r2SCAN predicts that Sb2O5 [C2/c] has a Vzz(Sb) of -6.97 ×10²¹ V/m², an EFG asymmetry (Sb) of 0.83, an unsigned quadrupole coupling constant (QCC) of Sb of 91.5 MHz and a Sb NQR frequency ν_NQR (highest line) of 24.9 MHz.